Computed values

Within DFT-r2SCAN, Ni₄SrO₈ (011̄8) (space group #166) is found to have a surface energy of 0.87 J/m2.